Simulation summary

Compound	System	Theory	Remark	Result
the aqueous equilibrium [AsO2(H3SiO4)(OH)]⁻ ⇌ [AsO3(H3SiO4)]²⁻ + H⁺	ligand, in any protonation state: silicate	ωB97M-V/SMD//B3LYP-D4 with no outer waters and a literature proton hydration energy	this method missed its lab check; the method's mean absolute error on like measurements is 4.1 log units	acid dissociation constant (pKa) at 25 °C 10.7; standard reaction Gibbs energy at 25 °C 61.3 kJ/mol
the aqueous equilibrium [Rh(NH3)(H2O)5]³⁺ ⇌ [Rh(NH3)(OH)(H2O)4]²⁺ + H⁺	-	ωB97M-V/C-PCM//B3LYP-D4 with no outer waters and a literature proton hydration energy	the same calculation in ωB97M-V/SMD missed its lab check	acid dissociation constant (pKa) at 25 °C -11.9
aqueous deprotonation step [Au(C3H3O4)(OH)]⁻ → [Au(C3H2O4)(OH)]²⁻ + H⁺	ligand, in any protonation state: malonate	ωB97M-V/SMD//B3LYP-D4 with 12 explicit outer waters	this method missed its lab check; the method's mean absolute error on like measurements is 1.6 log units	acid dissociation constant (pKa) at 25 °C 2.7; standard reaction Gibbs energy at 25 °C 15.7 kJ/mol
acid dissociation [Ce(C2H6O7P2)(H2O)6]⁺ ⇌ [Ce(C2H5O7P2)(H2O)6] + H⁺ in water	ligand, in any protonation state: 1-hydroxyethane-1,1-diphosphonate	LC-ωPBE-D3(BJ)/SMD//B3LYP-D4 with no outer waters and a literature proton hydration energy	the same calculation in ωB97M-V/SMD missed its lab check; the method's mean absolute error on like measurements is 4.1 log units	acid dissociation constant (pKa) at 25 °C 4.5
[Ce(C3H3O4)(H2O)7]3+ = [Ce(C3H3O4)(OH)(H2O)6]2+ + H+ (aqueous)	ligand, in any protonation state: malonate	ωB97M-V/C-PCM//B3LYP-D4 with no outer waters and a literature proton hydration energy	the same calculation in ωB97M-V/SMD missed its lab check	acid dissociation constant (pKa) at 25 °C -14.3
acid dissociation [Mg(C4H5O6)(H2O)5]⁺ ⇌ [Mg(C4H4O6)(H2O)5] + H⁺ in water	ligand, in any protonation state: L-tartrate	PBE0-D3(BJ)/SMD//B3LYP-D4 with no outer waters and a literature proton hydration energy	the same calculation in ωB97M-V/SMD missed its lab check; the method's mean absolute error on like measurements is 4.1 log units	acid dissociation constant (pKa) at 25 °C 2.2
ionization of [La(NO3)(H2O)7]²⁺ in water to H⁺ and the conjugate base [La(NO3)(OH)(H2O)6]⁺	ligand, in any protonation state: nitrate	ωB97M-V/SMD//B3LYP-D4 with no outer waters and a literature proton hydration energy	this method missed its lab check; the method's mean absolute error on like measurements is 4.1 log units	acid dissociation constant (pKa) at 25 °C 11.0; standard reaction Gibbs energy at 25 °C 62.6 kJ/mol
aqueous dissociation ([Au(C2H5NO2)(OH)(H2O)2]^2+ = [Au(C2H4NO2)(OH)(H2O)]^+ + H2O + H^+)	ligand, in any protonation state: glycinate	DLPNO-CCSD(T)/CBS//B3LYP-D4 plus ωB97M-V/SMD solvation with no outer waters and a literature proton hydration energy	the same calculation in ωB97M-V/SMD missed its lab check; the method's mean absolute error on like measurements is 4.4 log units	acid dissociation constant (pKa) at 25 °C -11.2
protolytic equilibrium [Ca(C2O4)(H2O)6] ⇌ [Ca(C2O4)(OH)(H2O)5]⁻ + H⁺ in aqueous medium	ligand, in any protonation state: oxalate	ωB97M-V/SMD//B3LYP-D4 with 12 explicit outer waters	this method missed its lab check; the method's mean absolute error on like measurements is 1.6 log units	acid dissociation constant (pKa) at 25 °C 15.2; standard reaction Gibbs energy at 25 °C 86.6 kJ/mol
the aqueous equilibrium [Co(C5H7O2)(H2O)4]²⁺ ⇌ [Co(C5H7O2)(OH)(H2O)3]⁺ + H⁺	ligand, in any protonation state: acetylacetonate	PBE0-D3(BJ)/SMD//B3LYP-D4 with no outer waters and a literature proton hydration energy	the same calculation in ωB97M-V/SMD missed its lab check; the method's mean absolute error on like measurements is 4.1 log units	acid dissociation constant (pKa) at 25 °C 1.3
[Y(C4H4O6)(H2O)5]⁺(aq) + H2O(aq) ⇌ [Y(C4H3O6)(H2O)6](aq) + H⁺(aq)	ligand, in any protonation state: L-tartrate	PBE0-D3(BJ)/SMD//B3LYP-D4 with no outer waters and a literature proton hydration energy	the same calculation in ωB97M-V/SMD missed its lab check; the method's mean absolute error on like measurements is 4.1 log units	acid dissociation constant (pKa) at 25 °C 13.2
reaction [As(C2O4)(OH)4]⁻(aq) ⇌ [AsO2(C2O4)(OH)]²⁻(aq) + H2O + H⁺(aq)	ligand, in any protonation state: oxalate	ωB97M-V/SMD//B3LYP-D4 with 12 explicit outer waters plus a DLPNO-CCSD(T) correction found without them	the same calculation in ωB97M-V/SMD missed its lab check; the method's mean absolute error on like measurements is 1.9 log units	acid dissociation constant (pKa) at 25 °C 1.9
aqueous ionization of [Pb(C2H3O2)(H2O)3]⁺ to [Pb(C2H3O2)(OH)(H2O)] and H⁺ accompanied by H2O loss	ligand, in any protonation state: acetate	PBE0-D3(BJ)/SMD//B3LYP-D4 with no outer waters and a literature proton hydration energy	the same calculation in ωB97M-V/SMD missed its lab check; the method's mean absolute error on like measurements is 4.1 log units	acid dissociation constant (pKa) at 25 °C 8.7
aqueous dissociation ([Hf(HPO4)(H2O)6]^2+ = [Hf(HPO4)(OH)(H2O)4]^+ + H2O + H^+)	ligand, in any protonation state: phosphate	ωB97M-V/SMD//B3LYP-D4 with no outer waters and a literature proton hydration energy	this method missed its lab check; the method's mean absolute error on like measurements is 4.1 log units	acid dissociation constant (pKa) at 25 °C -5.2; standard reaction Gibbs energy at 25 °C -29.8 kJ/mol
H⁺ release in aqueous medium ([Sr(C6H4O2)(H2O)6] + H2O ⇄ [Sr(C6H4O2)(OH)(H2O)6]⁻ + H⁺)	ligand, in any protonation state: catecholate	PBE0-D3(BJ)/SMD//B3LYP-D4 with no outer waters and a literature proton hydration energy	the same calculation in ωB97M-V/SMD missed its lab check; the method's mean absolute error on like measurements is 4.1 log units	acid dissociation constant (pKa) at 25 °C 18.3
ionization of [Ca(NH2OH)(H2O)7]²⁺ in water to H⁺ and the conjugate base [Ca(NH2OH)(OH)(H2O)6]⁺	ligand, in any protonation state: hydroxylamine	r²SCAN-D4/SMD//B3LYP-D4 with no outer waters and a literature proton hydration energy	the same calculation in ωB97M-V/SMD missed its lab check; the method's mean absolute error on like measurements is 4.0 log units	acid dissociation constant (pKa) at 25 °C 11.1